First-principles data

When Ni<sub>Rh</sub> in Rh<sub>2</sub>SrO<sub>6</sub> (No. 162) (substitution level 1/6) is calculated with optB88-vdW, the electronic DOS in a window of about ±0.4 eV centered on the Fermi energy is 0.685 states/eV per atom, the DOS spin polarization near E<sub>F</sub> is -4.52 %, the net spin magnetic moment per cell is 3.272 Bohr magnetons and the largest atomic spin magnetic moment is 0.531 Bohr magnetons.
We ran r2SCAN on NiRh<sub>2</sub>Se<sub>6</sub> (No. 2) and found that its electronic DOS in a window of about ±0.4 eV centered on the Fermi energy is 0.396 states/eV per atom.
We ran r2SCAN on Ba<sub>Sr</sub> in AlTiSr<sub>2</sub>O<sub>6</sub> (No. 225) (substitution level 1/8) and found that its electronic DOS in a window of about ±0.4 eV centered on the Fermi energy is 0.485 states/eV per atom.
We ran LDA on Pt<sub>Ir</sub> (site 1 of 2) in Rh<sub>3</sub>Ir<sub>3</sub>Sc<sub>2</sub>B<sub>4</sub> (No. 10) (substitution level 1/6) and found that its electronic DOS in a window of about ±0.4 eV centered on the Fermi energy is 0.413 states/eV per atom.
When S substituting for Se in YBiSe (P4/nmm) (25% S) is calculated with MS-PBEl (remark: doubtful: the k-mesh, or the interpolation on it, may be too coarse), the electronic DOS in a window of about ±0.4 eV centered on the Fermi energy is 0.220 states/eV per atom.
When ZnAg<sub>7</sub>Au<sub>3</sub> (No. 143) is calculated with r2SCAN+D3(BJ)-ATM (remark: doubtful), the electronic DOS in a window of about ±0.4 eV centered on the Fermi energy is 0.239 states/eV per atom.
When Sn<sub>In</sub> in InZr<sub>3</sub>C (No. 63) (substitution level 1/6) is calculated with WC, the electronic DOS in a window of about ±0.4 eV centered on the Fermi energy is 0.673 states/eV per atom.
When N substituting for O (next to 2 In and 1 Ir) in IrInO4 (P21/c) (1 in 16) is calculated with r2SCAN+rVV10, the electronic DOS in a window of about ±0.4 eV centered on the Fermi energy is 0.488 states/eV per atom.
When Ta<sub>2</sub>S (No. 129) is calculated with rev-vdW-DF2, the electronic DOS in a window of about ±0.4 eV centered on the Fermi energy is 0.514 states/eV per atom.
We ran HSE06+D3(BJ) on Zr<sub>2</sub>Hf<sub>3</sub>S<sub>8</sub>Te<sub>2</sub> (No. 164) and found that its electronic DOS in a window of about ±0.4 eV centered on the Fermi energy is 0.182 states/eV per atom.
When neutral V<sub>S</sub> (site 3 of 4) in Sn<sub>4</sub>S<sub>4</sub>Se<sub>3</sub>Te (No. 6) (24-atom host supercell) is calculated with HSEsol, the electronic DOS in a window of about ±0.4 eV centered on the Fermi energy is 0.067 states/eV per atom.
When Ni<sub>2</sub>Ti<sub>4</sub>P<sub>3</sub> (No. 38) is calculated with PBEsol, the electronic DOS in a window of about ±0.4 eV centered on the Fermi energy is 0.569 states/eV per atom.